Computed values

crystal, symmetry, system, theory, remark, ¹⁴N isotropic hyperfine coupling constant [MHz], axial part b of the ¹⁴N hyperfine interaction (A∥ = a_iso + 2b) [MHz], ¹⁴N NQCC [MHz], integrated spin magnetization in the atom's Voronoi volume [electrons]
β-silicon nitride, P63/m, "Mg-on-Si substitution complexed with a N monovacancy (MgSi–VN), charge 0, spin 1/2, on the N site with 3 Si at a mean 1.73 Å, about Cs symmetry, nucleus: N with 3 Si at 1.69 to 1.75 Å, 1.69 Å from the atom with the most spin", DD-PBE0 on HSE06 geometries, this charge is never the stable one, 18.1, 3.32, -2.03, 0.066